Calculated properties

Q: What does r²SCAN+U+rVV10 give for Rb3Mn2I2Br5 (space group I4/mmm)?
A: The nearest neighbours (Mn–Br) is 2.68 Å, the nearest neighbours (Mn–I) is 2.86 Å and the nearest neighbours (Rb–Br) is 3.58 Å.

Task: estimate the r²SCAN+U result for Ra4CaU3O12 (space group C2/m).
Answer: nearest neighbours (U–O) 2.09 Å, nearest neighbours (Ca–O) 2.33 Å and nearest neighbours (Ra–O) 2.86 Å

Q: What does DFT (r2SCAN) give for Sc4Co4Ge7 (space group I4/mmm)?
A: The nearest neighbours (Co–Ge) is 2.45 Å, the nearest neighbours (Ge–Ge) is 2.47 Å and the nearest neighbours (Sc–Ge) is 2.71 Å.

Q: What does r²SCAN+U give for Rb3Ba2NpO6 (space group C2/m, #12)?
A: The nearest neighbours (Np–O) is 2.17 Å, the nearest neighbours (Ba–O) is 2.69 Å and the nearest neighbours (Rb–O) is 2.85 Å.

Task: estimate the DFT (r2SCAN) result for Eu2Pt3Sn5 (space group Cmc21).
Answer: nearest neighbours (Pt–Sn) 2.66 Å, nearest neighbours (Eu–Pt) 2.96 Å and nearest neighbours (Eu–Sn) 3.20 Å

Q: What does DFT (r2SCAN) give for Co2Ge3 (space group C2/c, #15)?
A: The nearest neighbours (Co–Ge) is 2.26 Å.

Task: estimate the DFT (r2SCAN) result for Sc5GeSb2 (space group Pnma, #62).
Answer: nearest neighbours (Sc–Ge) 2.70 Å and nearest neighbours (Sc–Sb) 2.94 Å

Q: What does DFT (r2SCAN) give for Ta3VMn2 (space group P4/mmm, #123)?
A: The nearest neighbours (Ta–Mn) is 2.64 Å and the nearest neighbours (Ta–V) is 2.72 Å.

Q: What does DFT (r2SCAN) give for CaTi4N6 (space group Cmcm, #63)?
A: The nearest neighbours (Ti–N) is 1.87 Å and the nearest neighbours (Ca–N) is 2.34 Å.

Q: What does DFT (r2SCAN) give for Sc2CuGa3 (space group Pmm2)?
A: The nearest neighbours (Cu–Ga) is 2.40 Å, the nearest neighbours (Ga–Ga) is 2.50 Å, the nearest neighbours (Sc–Ga) is 2.87 Å and the nearest neighbours (Sc–Cu) is 2.91 Å.

Task: estimate the DFT (r2SCAN) result for Hf3NbO (space group Pm-3m, #221).
Answer: nearest neighbours (Hf–O) 2.22 Å and nearest neighbours (Hf–Nb) 3.14 Å

Q: What does r²SCAN+rVV10 give for C8H6N4 (space group P-1, #2)?
A: The nearest neighbours (C–H) is 1.08 Å, the nearest neighbours (C–N) is 1.15 Å and the nearest neighbours (N–N) is 1.29 Å.

Q: What does DFT (r2SCAN) give for Pb8Zr5Ti3O24 (space group Pm, #6)?
A: The nearest neighbours (Ti–O) is 1.76 Å, the nearest neighbours (Zr–O) is 1.98 Å and the nearest neighbours (Pb–O) is 2.35 Å.

Q: What does DFT (r2SCAN) give for NaErP2S6 (space group P-1)?
A: The nearest neighbours (P–S) is 2.01 Å, the nearest neighbours (Er–S) is 2.75 Å and the nearest neighbours (Na–S) is 2.86 Å.

Task: estimate the DFT (r2SCAN) result for ordered Hf1.5Zr1.5Pt2 (space group Pm, #6).
Answer: nearest neighbours (Hf–Pt) 2.63 Å and nearest neighbours (Zr–Pt) 2.80 Å

Q: What does r²SCAN+rVV10 give for POF (space group Pna2_1, #33)?
A: The nearest neighbours (P–F) is 1.58 Å and the nearest neighbours (P–O) is 1.61 Å.

Task: estimate the DFT (r2SCAN) result for PmZnSbO (space group P4/nmm, #129).
Answer: nearest neighbours (Pm–O) 2.35 Å and nearest neighbours (Zn–Sb) 2.71 Å

Q: What does DFT (r2SCAN) give for La8RhGe5 (space group I-4, #82)?
A: The nearest neighbours (La–Rh) is 2.89 Å and the nearest neighbours (La–Ge) is 3.05 Å.

Task: estimate the r²SCAN+U result for Li2Mn(CO3)(SO4) (space group P2_1/m, #11).
Answer: nearest neighbours (C–O) 1.27 Å, nearest neighbours (S–O) 1.47 Å, nearest neighbours (Li–O) 1.99 Å and nearest neighbours (Mn–O) 2.13 Å

Task: estimate the DFT (r2SCAN) result for Na2LiAuSe2 (space group Ibam, #72).
Answer: nearest neighbours (Au–Se) 2.45 Å, nearest neighbours (Li–Se) 2.66 Å and nearest neighbours (Na–Se) 2.88 Å

Task: estimate the DFT (r2SCAN) result for Y2MnO2Se2 (space group Cmc2_1, #36).
Answer: nearest neighbours (Mn–O) 1.99 Å, nearest neighbours (Y–O) 2.20 Å, nearest neighbours (Mn–Se) 2.46 Å and nearest neighbours (Y–Se) 2.98 Å

Task: estimate the r²SCAN+rVV10 result for Zn3PI3 (space group Pm, #6).
Answer: nearest neighbours (Zn–P) 2.29 Å and nearest neighbours (Zn–I) 2.61 Å

Task: estimate the DFT (r2SCAN) result for Pd8Al2Ge (space group C2/m, #12).
Answer: nearest neighbours (Pd–Al) 2.43 Å and nearest neighbours (Pd–Ge) 2.49 Å

Q: What does r²SCAN+rVV10 give for RbCuCdSe2 (space group Cmme)?
A: The nearest neighbours (Cu–Se) is 2.26 Å, the nearest neighbours (Cd–Se) is 2.70 Å and the nearest neighbours (Rb–Se) is 3.48 Å.